DFT results

formula  space group  system  theory  remark  m_loc(Ti defect), sign relative to the total moment of the cell [μ_B]
Ag  Fm-3m  Ti_Ag  PBEsol  it's magnetic in only some functionals  0.72
intermetallic Al2Ti  Cmmm  Ti_Al, 2b Al sublattice, a axis shorter than b axis  PBEsol  it's magnetic in only some functionals  0.00
IrAl  Pm-3m  Ti on Ir's site  RPBE  -  1.33